Calculated properties

Q: What does PBEsol give for Ag2InGaSeTe3 [P1, no. 1]?
A: The shear modulus (Hill average) is 16.03 GPa, the Young's modulus (Hill average) is 43.35 GPa, the highest zone-centre vibration of the computed cell is 216.9 cm⁻¹, the energy of mixing from Ag2Ga2SeTe3 and Ag2In2SeTe3 in the C2 structure is 1.375 meV/atom, the Poisson's ratio (Hill average) is 0.352 and the longitudinal speed of sound in a polycrystal is 3.424 km/s.

Q: What does PET-OMAD-S (machine-learned potential) give for Y4RhAl [F-43m, no. 216]?
A: The shear modulus (Hill average) is 27.90 GPa, the Young's modulus (Hill average) is 72.83 GPa, the elastic constant C11 is 105.5 GPa, the elastic constant C12 is 40.73 GPa, the elastic constant C44 is 25.25 GPa and the Poisson's ratio (Hill average) is 0.305.

Task: estimate the MACE-MPA-0 (machine-learned potential) result for MgBeZn2Te4 [P3m1].
Answer: shear modulus (Hill average) 19.73 GPa, Young's modulus (Hill average) 51.84 GPa, elastic constant C11 73.33 GPa, elastic constant C12 35.43 GPa, elastic constant C13 26.18 GPa and elastic constant C33 96.11 GPa

Task: estimate the PET-OMat-S (machine-learned potential) result for Be3Zn4Te7 [R3m, no. 160].
Answer: shear modulus (Hill average) 26.50 GPa, Young's modulus (Hill average) 67.05 GPa, elastic constant C11 86.29 GPa, elastic constant C12 29.84 GPa, elastic constant C13 24.23 GPa and elastic constant C33 98.94 GPa

Q: What does SevenNet-0 (machine-learned potential) give for SnPbGe4Si10 [Amm2, no. 38]?
A: The shear modulus (Hill average) is 27.62 GPa, the Young's modulus (Hill average) is 73.24 GPa, the highest zone-centre vibration of the computed cell is 409.1 cm⁻¹, the energy of mixing from SnGe2Si5 and PbGe2Si5 in the I-42m structure is -0.753 meV/atom, the Poisson's ratio (Hill average) is 0.326 and the longitudinal speed of sound in a polycrystal is 5.137 km/s.

Q: What does MACE-MPA-0 (machine-learned potential) give for LiCdInTe3 [P1, no. 1]?
A: The shear modulus (Hill average) is 11.45 GPa, the Young's modulus (Hill average) is 30.14 GPa, the Poisson's ratio (Hill average) is 0.316, the longitudinal speed of sound in a polycrystal is 2.933 km/s, the transverse speed of sound in a polycrystal is 1.521 km/s and the elastic Debye temperature is 155.7 K.

Q: What does PET-OMAD-S (machine-learned potential) give for Ba4Zn2In [R-3m, no. 166]?
A: The shear modulus (Hill average) is 9.17 GPa, the Young's modulus (Hill average) is 23.08 GPa, the elastic constant C11 is 29.09 GPa, the elastic constant C12 is 14.51 GPa, the elastic constant C13 is 6.86 GPa and the elastic constant C33 is 29.58 GPa.

Task: estimate the PET-OMAD-S (machine-learned potential) result for Au5Cu2 [C2/c, no. 15].
Answer: shear modulus (Hill average) 29.51 GPa, Young's modulus (Hill average) 83.40 GPa, Poisson's ratio (Hill average) 0.413, longitudinal speed of sound in a polycrystal 3.422 km/s, transverse speed of sound in a polycrystal 1.317 km/s and elastic Debye temperature 178.3 K

Task: estimate the PET-OMAD-S (machine-learned potential) result for Sr2CaV2O7 [Amm2].
Answer: shear modulus (Hill average) 82.22 GPa, Young's modulus (Hill average) 210.7 GPa, highest zone-centre vibration of the computed cell 770.9 cm⁻¹, Poisson's ratio (Hill average) 0.281, longitudinal speed of sound in a polycrystal 7.323 km/s and transverse speed of sound in a polycrystal 4.039 km/s

Q: What does PET-OMat-S (machine-learned potential) give for Co2NiPd11Sb2 [I4/mmm]?
A: The shear modulus (Hill average) is 46.17 GPa, the Young's modulus (Hill average) is 125.5 GPa, the highest zone-centre vibration of the computed cell is 221.7 cm⁻¹, the energy of mixing from CoNi6Sb and CoPd6Sb in the P4/mmm structure is 1.742 meV/atom, the Poisson's ratio (Hill average) is 0.359 and the longitudinal speed of sound in a polycrystal is 4.409 km/s.

Q: What does PET-MAD-S 1.6 (machine-learned potential) give for BaCuAlSi2 [I-4m2]?
A: The shear modulus (Hill average) is 45.33 GPa, the Young's modulus (Hill average) is 112.1 GPa, the elastic constant C11 is 124.7 GPa, the elastic constant C12 is 40.85 GPa, the elastic constant C13 is 51.90 GPa and the elastic constant C33 is 101.0 GPa.

Q: What does PET-OMat-S (machine-learned potential) give for MoMnAs [F-43m]?
A: The shear modulus (Hill average) is 87.08 GPa, the Young's modulus (Hill average) is 224.2 GPa, the elastic constant C11 is 300.3 GPa, the elastic constant C12 is 113.2 GPa, the elastic constant C44 is 83.04 GPa and the Poisson's ratio (Hill average) is 0.287.

Task: estimate the PET-OMAD-S (machine-learned potential) result for In5N2As2Sb [R3m].
Answer: shear modulus (Hill average) 21.31 GPa, Young's modulus (Hill average) 57.53 GPa, elastic constant C11 90.71 GPa, elastic constant C12 48.32 GPa, elastic constant C13 43.82 GPa and elastic constant C33 126.9 GPa

Task: estimate the PBEsol result for BaHfAs2O8 [P-3, no. 147].
Answer: shear modulus (Hill average) 28.27 GPa, Young's modulus (Hill average) 66.09 GPa, elastic constant C11 63.75 GPa and elastic constant C12 0.08 GPa

Task: estimate the SevenNet-l3i5 (machine-learned potential) result for VCr2Pd [Ama2].
Answer: shear modulus (Hill average) 37.20 GPa, Young's modulus (Hill average) 105.8 GPa, highest zone-centre vibration of the computed cell 307.2 cm⁻¹, energy of mixing from Cr3Pd and V3Pd in the Pm-3n structure -67.61 meV/atom, Poisson's ratio (Hill average) 0.422 and longitudinal speed of sound in a polycrystal 5.783 km/s

Q: What does Stillinger-Weber (force field) give for Cd2Hg2ZnSe3S2 [Cm, no. 8]?
A: The shear modulus (Hill average) is 28.54 GPa, the Young's modulus (Hill average) is 74.06 GPa, the highest zone-centre vibration of the computed cell is 415.2 cm⁻¹, the energy of mixing from Cd2Hg2ZnS5 and Cd2Hg2ZnSe5 in the Cm structure is 7.089 meV/atom, the Poisson's ratio (Hill average) is 0.298 and the longitudinal speed of sound in a polycrystal is 3.922 km/s.